DFT results

Formula  Space group  System  Functional  Remark  Result
Li3Rh  P6_3/mmc  -  r²SCAN  -  V/N 15.1 Å³ per atom
CuGaGeSiAs2P2  P1  (011) surface plane  r²SCAN  may be polar  surface energy γ 0.90 J m-2